Calculated properties

DFT-r2SCAN gives Hf2CS MAX phase (P63/mmc) an incompressibility of 184 GPa.

DFT-r2SCAN predicts that a (112)-oriented LiTaN2 surface (I-42d) (remark: may be polar) has a surface formation energy of 1.87 J/m².